Calculated properties

When Pd at the fcc Cu Σ5 (310)[001] symmetric tilt GB (one solute atom per 0.81 nm²) is calculated with DFT-PBEsol (remark: the same calculation in r2SCAN missed its lab check), the minimum segregation energy over all sites, relative to a substitutional site in bulk Cu (negative if bound) is -0.46 eV.